DFT results

GW (G₀W₀@PBE) gives Li₂CuSb (lithium copper antimonide) (space group #216) (uniaxial strain ε = -1% along [111]) a computed smallest direct gap of 1.458 eV.